Calculated properties

| crystal | method | remark | ideal work of separation [J/m2] |
|---|---|---|---|
| P4/mmm NbIr(100)/P2_1/c La2Si2O7(011) | r²SCAN+rVV10 | this method failed a lab check: work of separation | 1.46 |